Task: estimate the SCAN result for Ti2CuAg3 (P-6m2).
Answer: density of states within about 0.4 eV of the Fermi energy 0.706 states/eV per atom